formula  symmetry  case  method  mean density of states in a window of roughly ±0.4 eV centred on E$_{F}$ [states/eV per atom]
Cu$_{3}$SbS$_{4}$  No. 31  -  DFT (PBEsol)  0.333
TaZnAl$_{2}$  No. 123  neutral missing Ta atom, 32-atom supercell  DFT (PBEsol)  0.324
L12 Pt$_{3}$In  No. 221  vanadium-for-In substitution, substitution level 1/8  optB88-vdW  0.641
CaAl$_{4}$  No. 139  -  rVV10  0.342